GGA-PBE predicts that a Sb-on-Se substitution (Sb_Se) (site 2 of 4) in ordered Mo0.5W0.5Se2 (No. 164) (1 out of 24) (remark: doubtful) has a net spin moment of the cell of 0.000 μB and a largest spin moment on one atom of 0.000 μB. GGA-PBE predicts that the (111) surface of L12 Pd3Fe (Pm-3m) (9.0 Å film) has a surface energy of 1.40 J/m². PET-OMAD-S (machine-learned potential) gives VWC (Pmn21) (remark: without LO-TO splitting) a highest zone-center phonon of 720 cm⁻¹. HSE06@PBE gives tetragonal germanium disulfide (No. 122) a computed band gap of 3.41 eV. When GeS2 (amorphous, glass) is measured, the optical gap is 3.2 eV (approximate).